With RPBE on rescaled rev-vdW-DF2 geometries, we obtain for As substituting for one Si atom in the outermost atomic layer of Si-terminated NbSi2(10-12) (remark: the same calculation in rev-vdW-DF2 missed its lab check on pure metals) an energy change on replacing one silicon atom with arsenic drawn from gaseous AsH3 less 3/2 H2, the removed atom going to solid silicon of -1.19 eV and an E_segr from a like site at 4.1 Å depth to this site (negative if exothermic) of -1.18 eV.